Simulation summary

rev-vdW-DF2 run on reaction Si3H8* → SiH3SiHSiH3* + H* on Si-terminated IrSi(011) (axes b < a < c) precovered with 4.4 PF3 per nm², slab area 1.57 × 10⁻¹⁴ cm² per cell (remark: this method missed its lab check on clean surfaces' barriers) finished: activation barrier from the adsorbed reactant = 1.19 eV, energy of the transition state relative to the gas-phase reactant = 0.80 eV
RPBE//rev-vdW-DF2 run on elementary step SiH2I2* → SiH2I* + I* on NiSi(111) (Ni/Si termination, PF3 precoverage 2.6 nm⁻²), slab area 1.16 × 10⁻¹⁴ cm² per cell (remark: it may split as it lands; the layer rearranges into a higher form than its reference, and a lower one may exist; the reactant is unbound in this method, so this means little) finished: activation barrier from the adsorbed reactant = 0.95 eV